With r2SCAN+rVV10, we obtain for a w-Al0.67Sc0.33N(0001) capacitor (Mo(110) electrodes, shorted, V = 0) (8 cation planes thick, ordered alloy with zigzag chains of the rarer cation, bcc Mo strained to fit the film, abrupt single-domain model, polarized from bottom to top, with one N vacancy in the layer of cation plane 3 from the bottom, one per 83 Å², neutral cell, planes counted from the interface that the polarization points away from) (remark: not checked against measurements) a defect-induced band shift relative to the Fermi level in cation plane 1 of -0.08 eV, a defect-induced band shift relative to the Fermi level in cation plane 2 of -0.18 eV, a defect-induced band shift relative to the Fermi level in cation plane 3 of -0.45 eV, a defect-induced band shift relative to the Fermi level in cation plane 4 of -0.27 eV, a defect-induced band shift relative to the Fermi level in cation plane 5 of -0.22 eV and a defect-induced band shift relative to the Fermi level in cation plane 6 of -0.15 eV.
Calculations on a shorted capacitor of polar (Pca21) Hf0.5Zr0.5O2 (001) between Ti-ended TiN(111) electrodes (8 cation planes thick, ordered alloy, rock-salt TiN strained to fit the film, abrupt single-domain model, polarization counted from cubic fluorite, polarized from bottom to top, with one O vacancy between cation planes 2 and 3 from the bottom, on a site that is fourfold in the bulk, one per 79 Å², neutral cell, planes counted from the interface that the polarization points away from) with r2SCAN+rVV10 (remark: not checked against measurements; the film became distorted at an interface) yield a defect-induced band shift relative to the Fermi level in cation plane 1 of -0.01 eV, a defect-induced band shift relative to the Fermi level in cation plane 2 of 0.07 eV, a defect-induced band shift relative to the Fermi level in cation plane 3 of 0.09 eV, a defect-induced band shift relative to the Fermi level in cation plane 4 of -0.01 eV, a defect-induced band shift relative to the Fermi level in cation plane 5 of -0.01 eV and a defect-induced band shift relative to the Fermi level in cation plane 6 of -0.02 eV.
With r2SCAN+rVV10, we obtain for a RuAl(110)/FE-ZrO2(001) (Pca2_1)/RuAl(110) junction at zero bias (short circuit) (8 cation planes thick, CsCl-type RuAl strained to fit the film, abrupt single-domain model, polarization counted from cubic fluorite, polarized from bottom to top, with one O moved from the film's outermost layer into the electrode at the top interface, one per 80 Å², neutral cell, planes counted from the interface that the polarization points away from) (remark: not checked against measurements) a defect-induced band shift relative to the Fermi level in cation plane 1 of -0.04 eV, a defect-induced band shift relative to the Fermi level in cation plane 2 of -0.08 eV, a defect-induced band shift relative to the Fermi level in cation plane 3 of -0.12 eV, a defect-induced band shift relative to the Fermi level in cation plane 4 of -0.16 eV, a defect-induced band shift relative to the Fermi level in cation plane 5 of -0.20 eV and a defect-induced band shift relative to the Fermi level in cation plane 6 of -0.25 eV.
Calculations on an orthorhombic (Pca2_1) Hf0.5Zr0.5O2(111) ferroelectric capacitor with Ru(0001) electrodes at zero bias (6 cation planes thick, ordered alloy, hcp Ru strained to fit the film, abrupt single-domain model, polarization counted from cubic fluorite, polarized from bottom to top, with one added O atom just under cation plane 3 from the bottom (by its place in the cubic fluorite), one per 45 Å², neutral cell, planes counted from the interface that the polarization points away from) with r2SCAN+rVV10 (remark: not checked against measurements; the defect may be spread over several sites) yield a defect-induced band shift relative to the Fermi level in cation plane 1 of 0.22 eV, a defect-induced band shift relative to the Fermi level in cation plane 2 of 0.39 eV, a defect-induced band shift relative to the Fermi level in cation plane 3 of 0.31 eV, a defect-induced band shift relative to the Fermi level in cation plane 4 of 0.19 eV, a defect-induced band shift relative to the Fermi level in cation plane 5 of 0.12 eV and a defect-induced band shift relative to the Fermi level in cation plane 6 of 0.04 eV.
Calculations on an orthorhombic (Pca2_1) Hf0.5Zr0.5O2(001) ferroelectric capacitor with W(110) electrodes at zero bias (8-cation-plane ordered-alloy film, bcc W electrodes strained to the film's in-plane lattice, abrupt monodomain model, P referenced to cubic fluorite, P pointing up (bottom to top), one O interstitial between cation planes 4 and 5 counted from the bottom, 1 per 79 Å², charge-neutral supercell, layers numbered from the interface P points away from) with r2SCAN+rVV10 (remark: not checked against measurements) yield a defect-induced band shift relative to the Fermi level in cation plane 1 of 0.00 eV, a defect-induced band shift relative to the Fermi level in cation plane 2 of -0.01 eV, a defect-induced band shift relative to the Fermi level in cation plane 3 of -0.05 eV, a defect-induced band shift relative to the Fermi level in cation plane 4 of -0.09 eV, a defect-induced band shift relative to the Fermi level in cation plane 5 of -0.09 eV and a defect-induced band shift relative to the Fermi level in cation plane 6 of -0.02 eV.